Simulation summary

We ran harmonic transition-state theory on rev-vdW-DF2 on the reaction Mo(CH3)Cl3* + H* → MoCl3* + CH4* on the Mo(110) surface (remark: this method missed its lab check on barriers; probably too high; only an estimate, as no saddle converged; further bonds break past the saddle) and found that its 300 °C reverse rate constant per site at unit coverages, log10(k/s⁻¹) is 10.3.
We ran ωB97M-V//ωB97X-D3(BJ) on the gas-phase dissociative electron attachment e⁻ + SiF(OMe) → SiF + OCH3⁻ (remark: not checked against measurements) and found that its thermodynamic threshold energy at 0 K is 3.53 eV.